Calculated properties

## Al3InN4 [Cm]
r²SCAN results
highest lattice vibrational frequency: 851 cm-1
zone-center wavenumber ν_LO of the highest longitudinal mode: 851 cm-1
phonon band center: 472 cm-1
θ_D (from mean phonon frequency): 905 K
largest phonon band gap: 26 cm-1
ZPE: 87.8 meV/atom

## Co(C2H8N2)(C2O4) [P-1]
r²SCAN+rVV10 results
rate of change of the top mode's frequency with pressure: 0.0 cm-1/GPa
Grueneisen coefficient of the highest-lying vibrational mode: 0.00
K: 27 GPa

## YScO3 [P63cm], holes
HSE06 with spin–orbit coupling results
thermopower S with 1e+18 carriers/cm³ at 900 K: 814 uV/K
thermopower S with 1e+19 carriers/cm³ at 900 K: 616 uV/K
thermopower S with 1e+20 carriers/cm³ at 900 K: 418 uV/K
thermopower S with 1e+21 carriers/cm³ at 900 K: 224 uV/K

## Al3O3N [R-3m], T/K = 300
r²SCAN results
median free path of the heat carriers: 100 nm
median group velocity of heat-carrying phonons: 6.6 km s⁻¹
median heat-carrier lifetime: 15 ps

## GdLiO2 [Pnma]
r²SCAN results
magnetic moment: 0.0 Bohr magnetons per atom

## FeAs3O9 [Cc], T/K = 600
r²SCAN+U results
lattice contribution to the thermal conductivity parallel to a: 1.5 W/m-K
lattice thermal conductivity along the b axis: 1.4 W/m-K
c-axis lattice thermal conductivity: 1.3 W/m-K

## Ga3InAs4 [P-43m]
r²SCAN+rVV10 results
indium phonon band centre: 132 cm-1
gallium phonon band centre: 171 cm-1
arsenic phonon band centre: 184 cm-1

## VSbSe3 [Pnma], T/K = 300
r²SCAN+rVV10 results
median group velocity of heat-carrying phonons along the direction of lowest thermal conductivity: 1.3 km s⁻¹
median lifetime of phonons carrying heat along the worst-conducting direction: 30 ps

## InBiSr2O6 [P21/c]
r²SCAN results
static dielectric constant: 17

## MgCu2SiSeS3 [Cm]
r²SCAN results
remark: signs depend on the cell's orientation
purely electronic Pockels coefficient r42: 0.19 pm/V
purely electronic Pockels coefficient r51: -0.21 pm/V
purely electronic Pockels coefficient r33: -0.34 pm/V
purely electronic Pockels coefficient r13: -0.23 pm/V
purely electronic Pockels coefficient r53: -0.11 pm/V
purely electronic Pockels coefficient r23: 0.20 pm/V

## niobium oxydibromide (NbOBr2) [C2], T/K = 600
r²SCAN+rVV10 results
median free path of the heat carriers: 8.4 nm
median group velocity of heat-carrying phonons: 3.3 km s⁻¹
median heat-carrier lifetime: 3.5 ps

## magnesium orthoarsenate (Mg3(AsO4)2) [P21/c], electrons as charge carriers
HSE06 with spin–orbit coupling results
(S²σ/τ)_max at T = 300 K: 2.8 ×10¹⁰ W/(m K² s)
(S²σ/τ)_max at T = 600 K: 7.8 ×10¹⁰ W/(m K² s)
(S²σ/τ)_max at T = 900 K: 14 ×10¹⁰ W/(m K² s)